Calculated properties

defect chalcopyrite manganese gallium selenide, -3.6% biaxial strain in (001), no Poisson relaxation
functional: HSE06
frequency of the lowest Γ-point optical mode (negative values denote imaginary frequencies): 74.31 1/cm

BaYTe2 (R-3m)
functional: MACE-MPA-0 (machine-learned potential)
volume: 35.4 Å^3/atom